Simulation summary

HSE06 run on NaBaBi (space group No. 189) finished: electronic permittivity = 9.62, refractive index = 3.10, birefringence = 0.034, reflectance below the gap = 0.263, electronic polarisability = 19.4 Å³ per formula unit
r2SCAN and PBEsol+U run on MnSc2Se4 (space group No. 227) finished: electronic permittivity = 8.40, ionic permittivity = 7.92, refractive index = 2.90, birefringence = 0.000, reflectance below the gap = 0.237, electronic polarisability = 29.2 Å³ per formula unit
r2SCAN+U and HSE06 run on Co(SO4)F (space group P-1) finished: electronic permittivity = 3.53, ionic permittivity = 6.31, refractive index = 1.88, birefringence = 0.121, reflectance below the gap = 0.093, electronic polarisability = 9.18 Å³ per formula unit
HSE06 run on HP-bismuth(III) oxide finished: electronic permittivity = 6.03, refractive index = 2.46, birefringence = 0.035, reflectance below the gap = 0.178, electronic polarisability = 12.0 Å³ per formula unit; vs observed: Bi2O3 (monoclinic, P21/c): refractive index = 2.45 (at 589 nm, only one index listed)
r²SCAN run on MgZnO2 (space group No. 166) finished: electronic permittivity = 3.71, ionic permittivity = 12.0, refractive index = 1.93, birefringence = 0.017, reflectance below the gap = 0.100, electronic polarisability = 4.31 Å³ per formula unit
r2SCAN and r2SCAN+rVV10 run on CuIn3P2Te2 (space group P-4m2) finished: electronic permittivity = 11.3, ionic permittivity = 2.54, refractive index = 3.37, birefringence = 0.066, reflectance below the gap = 0.294, electronic polarisability = 40.8 Å³ per formula unit
HSE06 run on BaN (space group No. 12) finished: electronic permittivity = 7.16, refractive index = 2.68, birefringence = 0.374, reflectance below the gap = 0.208, electronic polarisability = 7.70 Å³ per formula unit
r2SCAN and r2SCAN+rVV10 run on AuIn5Te8 (space group C2) finished: electronic permittivity = 10.4, ionic permittivity = 3.28, refractive index = 3.23, birefringence = 0.079, reflectance below the gap = 0.278, electronic polarisability = 87.9 Å³ per formula unit
r2SCAN+U and HSE06 run on La2ZnCoO6 (space group No. 148) finished: electronic permittivity = 6.09, ionic permittivity = 20.4, refractive index = 2.47, birefringence = 0.026, reflectance below the gap = 0.179, electronic polarisability = 17.4 Å³ per formula unit
HSE06 run on C10H8O6Zn (space group No. 15) finished: electronic permittivity = 2.73, refractive index = 1.65, birefringence = 0.247, reflectance below the gap = 0.060, electronic polarisability = 21.9 Å³ per formula unit
HSE06 run on δ-Y2S3 (space group P21/m) finished: electronic permittivity = 5.66, refractive index = 2.38, birefringence = 0.014, reflectance below the gap = 0.166, electronic polarisability = 17.4 Å³ per formula unit; vs observed: refractive index = 2.61 (at 589 nm, only one index listed)
r2SCAN and HSE06 run on GdF3 (gadolinium trifluoride) (space group No. 62) finished: electronic permittivity = 2.57, ionic permittivity = 8.23, refractive index = 1.60, birefringence = 0.036, reflectance below the gap = 0.054, electronic polarisability = 4.12 Å³ per formula unit; vs observed: refractive index = 1.601 (at 589 nm, greatest principal value)
HSE06 run on SnO (space group Pmn21) finished: electronic permittivity = 6.12, refractive index = 2.47, birefringence = 0.355, reflectance below the gap = 0.180, electronic polarisability = 5.73 Å³ per formula unit; vs observed: SnO (P4/nmm): refractive index = 2.78 (at 589 nm)
HSE06 run on HfMoO4 (space group No. 141) finished: electronic permittivity = 5.61, refractive index = 2.37, birefringence = 0.029, reflectance below the gap = 0.165, electronic polarisability = 9.05 Å³ per formula unit
HSE06 run on Li2SeO4·H2O (space group P21) finished: electronic permittivity = 2.29, refractive index = 1.51, birefringence = 0.036, reflectance below the gap = 0.042, electronic polarisability = 8.01 Å³ per formula unit
HSE06 run on Sr2CaAs2 (space group No. 72) finished: electronic permittivity = 6.86, refractive index = 2.62, birefringence = 0.131, reflectance below the gap = 0.200, electronic polarisability = 25.1 Å³ per formula unit
r2SCAN and r2SCAN+rVV10 run on PbS (lead(II) sulfide) (space group No. 62) finished: electronic permittivity = 11.6, ionic permittivity = 37.1, refractive index = 3.40, birefringence = 0.406, reflectance below the gap = 0.297, electronic polarisability = 9.74 Å³ per formula unit; vs observed: PbS (Fm-3m): electronic permittivity = 17 (298 K), refractive index = 4.3 (at 632 nm, 298 K)
r²SCAN run on SrMo2O4(AsO4)2 (space group P21/c) finished: electronic permittivity = 3.54, ionic permittivity = 9.00, refractive index = 1.88, birefringence = 0.194, reflectance below the gap = 0.094, electronic polarisability = 26.1 Å³ per formula unit
HSE06 run on Pd2GeO6 (space group No. 12) finished: electronic permittivity = 6.28, refractive index = 2.51, birefringence = 1.063, reflectance below the gap = 0.185, electronic polarisability = 15.3 Å³ per formula unit
HSE06 run on BaCuTe2O7 (space group No. 40) finished: electronic permittivity = 4.00, refractive index = 2.00, birefringence = 0.244, reflectance below the gap = 0.111, electronic polarisability = 18.5 Å³ per formula unit
HSE06 run on La2Se2S (space group Cmc21) finished: electronic permittivity = 6.87, refractive index = 2.62, birefringence = 0.097, reflectance below the gap = 0.201, electronic polarisability = 22.1 Å³ per formula unit
HSE06 run on Mg2PN3 (space group No. 36) finished: electronic permittivity = 3.90, refractive index = 1.97, birefringence = 0.027, reflectance below the gap = 0.107, electronic polarisability = 7.59 Å³ per formula unit
r²SCAN run on PrCd3P3 (space group P63/mmc) finished: electronic permittivity = 12.1, ionic permittivity = 16.2, refractive index = 3.47, birefringence = 0.137, reflectance below the gap = 0.306, electronic polarisability = 31.7 Å³ per formula unit
HSE06 run on TaVO5 (space group No. 14) finished: electronic permittivity = 4.04, refractive index = 2.01, birefringence = 0.031, reflectance below the gap = 0.113, electronic polarisability = 13.7 Å³ per formula unit